Simulation summary

DD-RSH-CAM gives the silicon interstitial in ordered In<sub>0.75</sub>Al<sub>0.25</sub>As (space group P-43m, No. 215) (ordered alloy) (remark: the guest may have taken a host atom's site) a d<sub>min</sub>(Si–As), q = +4 of 2.37 Å.